{"formula": "aqueous conversion of [Zn(C6H6O7)(H2O)3] (octahedral, singlet, ligand bound by 1 alcohol OH and 2 carboxyl O, protonated at carboxyl O and coordinated alcohol O) to [Zn(C6H6O7)(H2O)4] (octahedral, singlet, ligand bound by 1 alcohol OH and 1 carboxyl O, protonated at carboxyl O and coordinated alcohol O)", "case": "balanced by liquid water; ligand, in any protonation state: citrate", "xc": "r2SCAN-D4/SMD//B3LYP-D4 with no outer waters", "remark": "not checked against measurements", "ΔG°(25 °C) [kJ/mol]": 4.0}
{"formula": "conversion of [AlCl2(OH)(H2O)3] (OC-6, S = 0) into [AlCl2(OH)(H2O)2] (TBPY-5, S = 0) under aqueous conditions", "case": "balanced by liquid water", "xc": "ωB97M-V/SMD//B3LYP-D4 with 12 explicit outer waters and a learned potential's vibrations", "remark": "not checked against measurements; unsure by about 10 kJ/mol", "ΔG°(25 °C) [kJ/mol]": 0.0}